DFT results

compound	space group	method	shear modulus μ [GPa]	elastic modulus (E) [GPa]
rhombohedral Pd4Lu3	R-3	DFT (r2SCAN)	29	79